Computed values

[r²SCAN+rVV10] LiAl(SO3)2·10H2O (P1): D_calc = 2.01 g/cm^3, cohesive energy per atom = 3.88 eV atom⁻¹